Simulation summary

Task: estimate the r2SCAN+rVV10 result for PaCs2Cl6 [P-3m1, #164].
Answer: magnetization M 0.11 μB per atom

Task: estimate the r2SCAN+rVV10 result for In2U3Se6 [C2/m].
Answer: magnetization M 0.00 μB per atom

Q: What does r²SCAN give for Sr2Fe2OSe2F2 [I4/mmm]?
A: The magnetization M is 0.00 μB per atom.

Q: What does r²SCAN give for Sn4MnNb [P6222, #180]?
A: The magnetization M is 0.57 μB per atom.

Task: estimate the r2SCAN+U result for cubic MnKCl3.
Answer: magnetization M 0.00 μB per atom

Q: What does r2SCAN+rVV10 give for K3LaPu2S6 [C2/m]?
A: The magnetization M is 0.83 μB per atom.

Q: What does r²SCAN give for HfTiP [Pnma]?
A: The magnetization M is 0.07 μB per atom.

Q: What does r²SCAN give for La2NbPt3Ge4 [P-4m2]?
A: The magnetization M is 0.00 μB per atom.